First-principles data

According to PBEsol on HSE06 geometries, the (Ga_Al + v_N) complex in wurtzite AlN (charge -2, spin 1/2, about Cs symmetry, nucleus: Al with 3 N at 1.99 to 2.01 Å, with the most spin) (remark: the isotropic part lacks core polarization) has a ²⁷Al isotropic hyperfine coupling constant of 39.0 MHz and a ²⁷Al dipolar hyperfine coupling b (A_∥ = a_iso + 2b) of 12.3 MHz. According to PBEsol on HSE06 geometries, Ca on Al's site next to Cl on O's site in alpha-Al2O3 [R-3c] (charge +2, spin 1, about C1 symmetry, nucleus: Al with 6 O at 1.80 to 2.11 Å, 5.9 Å from the atom with the most spin) (remark: the isotropic part lacks core polarization) has a ²⁷Al isotropic hyperfine coupling constant of -7.39 MHz and a ²⁷Al dipolar hyperfine coupling b (A_∥ = a_iso + 2b) of 0.09 MHz.